Computed values

formula  symmetry  system  method  average volume per atom [Å^3/atom]
Ca-Rh-Ni-Zn compound Ca2RhNiZn  Imm2  under 9 GPa pressure  HISS  17.8